{"formula": "intermetallic Hf₃CoRh₂Bi₃", "sg": "Pnma, #62", "case": "(101) surface plane", "xc": "r2SCAN meta-GGA", "E_surf [J/m2]": 0.77}
{"formula": "lanthanum nickel oxide La₄Ni₃O₁₀", "sg": "Cmce, #64", "case": "(010) surface plane", "xc": "r2SCAN meta-GGA", "E_surf [J/m2]": 1.00}
{"formula": "Ga₄SbSi₃P₃N₁₂", "sg": "P4̄3n, #218", "case": "(111) surface plane", "xc": "r2SCAN meta-GGA", "remark": "may be polar", "E_surf [J/m2]": 2.18}
{"formula": "Ga₂Si₃Se₂", "sg": "P3̄m1, #164", "case": "(101̄0) surface plane", "xc": "r2SCAN+rVV10", "E_surf [J/m2]": 1.20}
{"formula": "sodium strontium nitride Na₂Sr₂N", "sg": "P3̄m1, #164", "case": "(011̄4) surface plane", "xc": "r2SCAN meta-GGA", "E_surf [J/m2]": 0.34}
{"formula": "BeSiO₃", "sg": "Cc, #9", "case": "(111̄) surface plane", "xc": "r2SCAN meta-GGA", "remark": "may be polar", "E_surf [J/m2]": 1.28}
{"formula": "thallium silver sulfide TlAgS", "sg": "Pbca, #61", "case": "(110) surface plane", "xc": "r2SCAN meta-GGA", "E_surf [J/m2]": 0.26}
{"formula": "Cs₂CdGeTe₄", "sg": "C2/c, #15", "case": "(223) surface plane", "xc": "r2SCAN+rVV10", "remark": "perhaps lowered by a distortion", "E_surf [J/m2]": 0.28}
{"formula": "Cu₂CdBS₃Br", "sg": "Pmn2₁, #31", "case": "(120) surface plane", "xc": "r2SCAN meta-GGA", "E_surf [J/m2]": 0.29}
{"formula": "AgInGaAsS2", "sg": "Imm2", "case": "(101) surface", "xc": "r2SCAN meta-GGA", "remark": "may be polar", "E_surf [J/m2]": 0.47}
{"formula": "Ba₃BO₄F", "sg": "I4/mcm, #140", "case": "(213) surface plane", "xc": "r2SCAN meta-GGA", "remark": "perhaps lowered by a distortion", "E_surf [J/m2]": 0.57}
{"formula": "bismuth copper oxide BiCuO₂", "sg": "P2₁/m, #11", "case": "(001) surface plane", "xc": "r2SCAN+rVV10", "E_surf [J/m2]": 0.34}
{"formula": "Li₂Mn₂GeAs", "sg": "P4mm, #99", "case": "(001) surface plane", "xc": "r2SCAN meta-GGA", "E_surf [J/m2]": 0.41}
{"formula": "(As2)(S6)2(As4O6)2", "sg": "R-3m", "case": "(11-20) surface", "xc": "r2SCAN+rVV10", "E_surf [J/m2]": 0.10}
{"formula": "zinc indium telluride ZnIn₂Te₄", "sg": "I4̄, #82", "case": "(103) surface plane", "xc": "r2SCAN+rVV10", "E_surf [J/m2]": 0.52}
{"formula": "ZnGa₄ON₄", "sg": "Imm2, #44", "case": "(011) surface plane", "xc": "r2SCAN meta-GGA", "remark": "may be polar", "E_surf [J/m2]": 1.95}